formula, symmetry, system, functional, remark, result
orthorhombic Sr2GeO4 (strontium orthogermanate), Ama2, -3% equibiaxial strain in (010), r2SCAN meta-GGA, -, E_strain 8.990 meV/atom; mean in-plane normal stress in the tension-positive convention -3.086 GPa
orthorhombic TaPd2, Immm, +2.4% equibiaxial strain in (001), HSE06 hybrid DFT, "doubtful: the average over energy may be far from the value at the Fermi level itself, and can even change the other way", density of states within about 0.2 eV of the Fermi energy 0.454 states/eV per atom
tetragonal IrCuZnSn, I-4m2, -, r2SCAN+SOC, -, E_f -0.07 eV atom⁻¹
rhombohedral NaAgBr6, R-3, -, PET-MAD-S 1.6 (machine-learned potential), -, volume per atom 29.6 Å^3/atom
orthorhombic Cu2SiS3, Imm2, -, DFT-LDA, -, volume per atom 16.7 Å^3/atom
trigonal CaScCu2Si2, P-3m1, same cell size and shape as CaScCu2Ge2, HSE06 hybrid DFT, -, density of states within about 0.2 eV of the Fermi energy 0.313 states/eV per atom
tetragonal ZrCuAg2, I4/mmm, -, DFT-LDA, -, volume per atom 16.2 Å^3/atom
tetragonal V2NiCu, P4/mmm, -, HSE06 hybrid DFT, -, E_f 0.04 eV atom⁻¹